First-principles data

| compound | symmetry | case | method | result |
|---|---|---|---|---|
| fluorite calcium difluoride | - | +2.25% shear strain between [110] and [001] | LDA | energy relative to the unstrained structure 0.843 meV/atom; shear stress component 0.865 GPa |
| InGaAlP3 | P3m1 | +1.5% biaxial strain in the (0001) plane, other dimensions held | PBEsol | energy relative to the unstrained structure 5.448 meV/atom; mean in-plane stress (negative in compression) 2.650 GPa |
| CuZn2GaTe4 | No. 121 | +1.6% biaxial strain in the (100) plane, other dimensions held | MACE-MPA-0 (machine-learned potential) | energy relative to the unstrained structure 4.419 meV/atom; mean in-plane stress (negative in compression) 1.464 GPa |
| zinc-blende magnesium selenide | - | +2.4% biaxial strain in the (111) plane | r²SCAN | energy relative to the unstrained structure 8.470 meV/atom; mean in-plane stress (negative in compression) 2.131 GPa |
| Mg2Zn2S3Se | No. 156 | +1% uniaxial strain along [11-20] | PBEsol | energy relative to the unstrained structure 0.427 meV/atom; σ (uniaxial, tension positive) 0.628 GPa |
| Sn2Ge2STe3 | No. 160 | +1.5% biaxial strain in the (0001) plane | PBEsol | energy relative to the unstrained structure 3.105 meV/atom; mean in-plane stress (negative in compression) 1.224 GPa |
| BiSbSTeSe | No. 8 | +1% biaxial strain in the (100) plane | vdW-DF | energy relative to the unstrained structure 1.265 meV/atom; mean in-plane stress (negative in compression) 0.563 GPa |
| Cs3TlF4 | R3m | +2% biaxial strain in the (0001) plane, other dimensions held | r²SCAN | energy relative to the unstrained structure 3.162 meV/atom; mean in-plane stress (negative in compression) 0.914 GPa |
| CdSe | Fm-3m | +2.4% biaxial strain in the (110) plane | PET-MAD-S 1.6 (machine-learned potential) | energy relative to the unstrained structure 8.382 meV/atom; mean in-plane stress (negative in compression) 2.472 GPa |
| Mg3STe2 | No. 164 | +2% biaxial strain in the (10-10) plane, other dimensions held | PBEsol | energy relative to the unstrained structure 7.354 meV/atom; mean in-plane stress (negative in compression) 2.460 GPa |
| CdInPSe | No. 160 | -1.5% uniaxial strain along [0001] | PET-OMAD-S (machine-learned potential) | energy relative to the unstrained structure 1.574 meV/atom; σ (uniaxial, tension positive) -1.246 GPa |
| zinc-blende beryllium selenide | - | +3% shear strain between [001] and [110] | PBEsol | energy relative to the unstrained structure 3.170 meV/atom; shear stress component 1.992 GPa |
| Ca2InSbO6 | No. 12 | -1.6% biaxial strain in the (100) plane | PBEsol | energy relative to the unstrained structure 6.065 meV/atom; mean in-plane stress (negative in compression) -4.870 GPa |
| PbCdSn2Te4 | No. 10 | -0.8% uniaxial strain along [001] | PET-OMat-S (machine-learned potential) | energy relative to the unstrained structure 0.237 meV/atom; σ (uniaxial, tension positive) -0.295 GPa |
| Y2In2GaN5 | R-3m | -2.25% biaxial strain in the (10-10) plane | r2SCAN+SOC | energy relative to the unstrained structure 12.97 meV/atom; mean in-plane stress (negative in compression) -7.722 GPa |
| chalcopyrite copper aluminium ditelluride | - | +3% biaxial strain in the (100) plane, other dimensions held | r²SCAN | energy relative to the unstrained structure 17.75 meV/atom; mean in-plane stress (negative in compression) 3.232 GPa |
| Mg2CdHgS2Se2 | No. 25 | +1.5% biaxial strain in the (010) plane | r²SCAN | energy relative to the unstrained structure 3.062 meV/atom; mean in-plane stress (negative in compression) 1.268 GPa |
| TaMnIrAl | F-43m | +1.5% uniaxial strain along [111] | r²SCAN | energy relative to the unstrained structure 3.513 meV/atom; σ (uniaxial, tension positive) 5.268 GPa |
| Ag2TeI4 | No. 87 | -0.8% biaxial strain in the (100) plane | MACE-MPA-0 (machine-learned potential) | energy relative to the unstrained structure 0.329 meV/atom; mean in-plane stress (negative in compression) -0.167 GPa |
| Cu4ZrS4 | No. 121 | +1.6% biaxial strain in the (110) plane, other dimensions held | r²SCAN | energy relative to the unstrained structure 5.154 meV/atom; mean in-plane stress (negative in compression) 2.689 GPa |
| NaLiRaSnSe4 | I-4 | +1.2% uniaxial strain along [001] | r2SCAN+D3(BJ)+SOC | energy relative to the unstrained structure 0.408 meV/atom; σ (uniaxial, tension positive) 0.375 GPa |
| L10 CoPt | - | +2% uniaxial strain along [001] | SevenNet-l3i5 (machine-learned potential) | energy relative to the unstrained structure 2.901 meV/atom; σ (uniaxial, tension positive) 3.512 GPa |
| 2H-copper aluminum dioxide | No. 194 | -3.6% biaxial strain in the (11-20) plane | r²SCAN | energy relative to the unstrained structure 43.81 meV/atom; mean in-plane stress (negative in compression) -20.78 GPa |
| anatase (titanium(IV) oxide) | - | +3% shear strain between [001] and [100] | r²SCAN | energy relative to the unstrained structure 1.621 meV/atom; shear stress component 1.523 GPa |
| Mg5ZnO6 | No. 155 | +1% biaxial strain in the (0001) plane, other dimensions held | rigid-ion Morse (force field) | energy relative to the unstrained structure 2.161 meV/atom; mean in-plane stress (negative in compression) 3.002 GPa |
| KNaCu2Se2 | No. 164 | -1% biaxial strain in the (0001) plane | LDA | energy relative to the unstrained structure 2.189 meV/atom; mean in-plane stress (negative in compression) -1.793 GPa |
| Cs2SeI4 | No. 139 | +3% biaxial strain in the (001) plane, other dimensions held | LDA | energy relative to the unstrained structure 5.345 meV/atom; mean in-plane stress (negative in compression) 0.619 GPa |
| ordered Mg0.5Zn0.5O | No. 115 | -1% biaxial strain in the (001) plane | PBEsol | energy relative to the unstrained structure 0.812 meV/atom; mean in-plane stress (negative in compression) -1.000 GPa |
| InGaBAlP4 | No. 6 | -2.4% uniaxial strain along [001] | PBEsol | energy relative to the unstrained structure 4.982 meV/atom; σ (uniaxial, tension positive) -3.443 GPa |
| chalcopyrite CuBS2 | - | +1.5% biaxial strain in the (100) plane | r²SCAN | energy relative to the unstrained structure 3.662 meV/atom; mean in-plane stress (negative in compression) 2.750 GPa |
| VPt3 | Pm-3m | +2% uniaxial strain along [111] | PET-OMat-S (machine-learned potential) | energy relative to the unstrained structure 5.553 meV/atom; σ (uniaxial, tension positive) 5.993 GPa |
| Sb2SnSe5 | No. 1 | -0.8% biaxial strain in the (001) plane | SCAN+rVV10 | energy relative to the unstrained structure 0.303 meV/atom; mean in-plane stress (negative in compression) -0.159 GPa |